Computed values

PBEsol run on Cs2SnCl2At2 (#139), (100)-oriented surface, slab thickness = 13.9 Å finished: theoretical band gap = 1.63 eV
r2SCAN run on BaAu2Sn2 (P4/nmm), (100) surface, 7.1 Å film (remark: doubtful) finished: density of states within about 0.2 eV of the Fermi level = 0.632 states/eV per atom
r²SCAN+D4 run on CdHg2Zn2Se5 (#119), (100)-oriented surface, slab thickness = 8.3 Å finished: surface energy = 0.37 J/m2
r²SCAN+rVV10 run on YAuO (#129), (100)-oriented surface, slab thickness = 7.6 Å finished: electron affinity = 3.20 eV